DFT results

- Ba1 K1 O6 Ta2 (Fm-3m): SG4 density of states N(E) averaged over approximately E_F ± 0.4 eV 0.171 states/eV per atom
- ZrTa3C4 (I4/mmm), neutral Ta vacancy (site 2 of 2), 32-atom cell: HSE06 density of states N(E) averaged over approximately E_F ± 0.4 eV 0.187 states/eV per atom
- Ba1 Ge1 O6 Os1 (P312), neutral interstitial Ba, 27-atom supercell, referenced to the pure elements: MACE-MPA-0 (machine-learned potential) ΔE_f -1.56 eV
- Ca8 Y1 (I4/mmm), (001) surface plane, 5.4 Å slab: LDA (remark: doubtful: it includes the strain energy of another functional's geometry) E_surf 0.54 J/m2
- Ca1 O5 Pb2 (P-1): LDA+U (remark: doubtful) hole effective mass (harmonic mean over directions) 3.077 m_0
- boron carbide (B13C2), N substitutional on B (next to 5 B and 1 C), sublattice concentration 1/52: HSE06 density of states N(E) averaged over approximately E_F ± 0.4 eV 0.120 states/eV per atom
- Pd4 Pt1 (I4/m), (110) surface plane, 8.7 Å slab: PBEsol density of states N(E) averaged over approximately E_F ± 0.2 eV 1.894 states/eV per atom
- Nb1 S1 (P3m1), F substitutional on S, sublattice concentration 1/18: r2SCAN density of states N(E) averaged over approximately E_F ± 0.4 eV 0.601 states/eV per atom
- C2 O2 Rb1 (P-1), N substitutional on C, sublattice concentration 1/12: r2SCAN calculated maximum gap around the Fermi energy 1.246 eV, calculated HOMO-LUMO energy gap ΔE_HL 1.246 eV
- Sn2SiGe2 (C2/m), (010) surface, 3.8 Å film: r2SCAN+rVV10 (remark: doubtful: it includes the strain energy of another functional's geometry) E_surf 0.61 J/m2
- Zn5S4Te (I-4), (100) surface, 17.4 Å film: HISS electron affinity (EA) 3.64 eV
- Au4 Ba2 Mg1 Zn3 (P-4m2), neutral missing Zn atom (4-fold site), 30-atom supercell, referenced to the pure elements: r2SCAN ΔE_f 0.80 eV